First-principles data

Compound  Symmetry  System  Method  Remark  Result  expt.
HfGeSi2O8  I-4m2  -  DFT-PBE  -  crystal density 5.735 g/cm^3; avg. NN distance rNN 1.718 angstrom; lattice constant a 6.459 angstrom; c 6.042 angstrom; mean Ge-site bond distance (CN = 8) 2.134 angstrom  -
BeS2  Cccm  -  PBE+D3  -  CBM effective mass 0.28 mₑ  -
PbCd2Se3  Imm2  -  SevenNet-l3i5 (machine-learned potential)  -  bulk modulus K 39 GPa  -
LiAgClBr  P4/mmm  +2.4% (100) biaxial strain, out-of-plane dimension fixed  DFT-PBE  doubtful  lowest zone-center optical phonon frequency (negative if imaginary) -160.7 cm^-1  -
wurtzite beryllium telluride  -  +1.5% (0001) biaxial strain, out-of-plane dimension fixed  RPBE  -  E_strain 3.850 meV atom⁻¹; mean in-plane normal stress in the tension-positive convention 1.937 GPa  -
RhCd2  P4/mmm  +1.6% biaxial strain in the (001) plane, other dimensions held  DFT-PBEsol  -  electronic density of states near the Fermi level (within about 0.2 eV) 0.386 states/eV per atom; average band velocity magnitude at EF 7.026 10⁵ m/s; E_strain 5.728 meV atom⁻¹; mean in-plane normal stress in the tension-positive convention 3.189 GPa  -
Co5PdNi4  P3m1  biaxially strained by -1.5% in the (0001) plane  DFT-PBEsol  -  strain perpendicular to the (0001) plane 0.988 %  -
ordered Sn0.25Si0.75  P3m1  +1.6% (0001) biaxial strain, out-of-plane dimension fixed  DFT-HSE06  -  calculated bandgap 0.4 eV  -
TaNb2CN2  P3m1  -  MACE-MPA-0 (machine-learned potential)  -  lowest zone-center optical phonon frequency (negative if imaginary) 111.8 cm^-1  -
ordered Mg0.5Zn0.5O  P3m1  [1-100] axis strained uniaxially by -1.5%  GW (G₀W₀@LDA)  -  calculated bandgap 3.6 eV  Mg0.5Zn0.5O (alloy): band gap 4.5 eV (film)
K3Cl2I  P-6m2  -  SevenNet-l3i5+D3(BJ) (machine-learned potential)  -  formation energy -2.0 eV atom⁻¹  -
ordered Sn0.25Ge0.75  P3m1  -  PBE0  -  calculated bandgap 0.0 eV  -